DFT results

When Ba2SrB2S6 (space group C2/m) is calculated with r2SCAN+rVV10 shifted to the HSE06 gap, the optical absorption edge at 1 μm⁻¹ (direct transitions only) is 3.80 eV, the calculated excess of the optical onset over the energy gap is 0.71 eV, the optical absorption edge at 10 μm⁻¹ (direct transitions only) is 4.22 eV, the direct absorption coefficient at 589 nm is 0.00 per μm and the ideal PCE at 0.5 μm absorber thickness (direct transitions only) is 0.8 %.

When AcUZrS6 (space group P-31c) is calculated with r2SCAN+rVV10, the EFG tensor eigenvalue V_zz for S is 1.48 ×10²¹ V/m², the EFG asymmetry parameter η at the S site is 0.52, the modulus of the sulfur nuclear quadrupole coupling e²Qq/h is 2.49 MHz and the max. NQR freq. (S) is 1.30 MHz.

When Rb2ZnCl2F2 (space group I4/mmm) is calculated with r2SCAN meta-GGA, the in-plane (ab) electron effective mass is 0.60 m_0 and the effective mass of electrons along the crystallographic c axis is 0.38 m_0.

We ran r2SCAN+rVV10 on La6SiAs2Te3 (space group C2/m) and found that its orbital-resolved DOS at E_F for Te 5p (eV⁻¹ per Te atom) is 0.068.